Computed values

According to GGA-PBE, the (1 0 1) surface of CoNiSi₄ [P4/mmm] (12.3 Å thick) (remark: doubtful: it includes the strain energy of another functional's geometry) has a surface energy of 1.3 J/m².

At the GGA-PBE level, the (1 1 0) surface of HfZrCrN₃ [I4mm] (6.7 Å thick) shows a net moment of 0.5 μB per atom.

At the r²SCAN level, a thin film exposing the (10-10) face of palladium ditelluride (PdTe₂) (ca. 11 Å thick) (remark: doubtful) shows a density of states within about 0.2 eV of the Fermi level of 0.267 states/eV per atom.

According to MS2, the (0 1 0) surface of TaWGeSi₃ [Amm2] (4.6 Å thick) has a density of states within about 0.2 eV of the Fermi level of 0.777 states/eV per atom.